DFT results

HSE12 gives Fe₃Cu₄ in R3, rhombohedral (+4.5% biaxial strain in the (10-10) plane) (remark: doubtful: the cells may be in different spin or electronic states, so their differences needn't come from the stated change) a near-Fermi-level density of states (DOS, window half-width ≈ 0.2 eV) of 0.242 states/eV per atom, a spin polarization P close to the Fermi level of -14.22 % and a max. atomic spin moment ms of 3.322 μ_B.

r2SCAN+D4 predicts that CdSb₂ in P3̄m1, trigonal has a near-Fermi-level density of states (DOS, window half-width ≈ 0.2 eV) of 0.399 states/eV per atom and a Fermi-surface average of vF of 8.670 10⁵ m/s.